DFT results

A nanosheet of Ta₃MoSe₅S₃ was studied in PET-OMat-S (machine-learned potential), where its mixing energy relative to isostructural Mo₄Se₅S₃ and Ta₄Se₅S₃ sheets equals 6.025 meV per atom.
A nanosheet of TaMo₃Se₅S₃ was studied in r²SCAN (remark: doubtful: it includes the strain energy of another functional's geometry), where its mixing energy relative to isostructural Mo₄Se₅S₃ and Ta₄Se₅S₃ sheets equals 17.46 meV per atom.